First-principles data

argutite (GeO2), (Al_Ge + Al_Ge) complex, charge 0, spin 1, about Cs symmetry, nucleus: O with 1 Ge at 1.97 Å and 2 Al at 1.98 to 2.02 Å, with the most spin; r2SCAN on HSE06 geometries; quadrupole coupling eQVzz/h of ¹⁷O: -10.1 MHz; net spin on the atom (in its Voronoi cell): 0.722 electrons
rutile TiO2, Os_Ti center, net spin 1 μB at charge -1 and 0 μB at charge -2; HSE06 + one-dimensional multiphonon theory (remark: the spin is unsure; depends on the cell's size; other routes probably dominate; such values missed their lab check badly, and real capture can be far faster); direct multiphonon capture cross-section at 300 K (electron capture at charge -1): 1.5e-17 cm²; direct multiphonon capture cross-section at 150 K (electron capture at charge -1): 2.2e-17 cm²; direct multiphonon capture cross-section at 450 K (electron capture at charge -1): 1.1e-17 cm²; direct multiphonon capture coefficient at 300 K (electron capture at charge -1): 1.8e-10 cm³/s; activation energy of the capture cross-section near 300 K (electron capture at charge -1): -0.02 eV